Computed values

PbPd<sub>3</sub>CsSe<sub>2</sub> (R-3m); DFT (r2SCAN) (remark: the magnetic order is undecided); magnetization M: 0.1 Bohr magnetons per atom
Hg2Te3O8 (C2/c); hybrid DFT (HSE06) (remark: without LO-TO splitting); highest optical phonon frequency at Γ: 761 cm^-1
Mn<sub>4</sub>CrO<sub>10</sub>H<sub>5</sub> (Cm); r2SCAN+rVV10 (remark: the magnetic order is undecided); magnetization M: 0.1 Bohr magnetons per atom
Tm2CdGe2 (P4/mbm); DFT (r2SCAN); ρ<sub>calc</sub>: 9.28 g cm⁻³; formation energy with respect to competing phases: -21 meV/atom; DOS at the Fermi level: 0.26 per eV per atom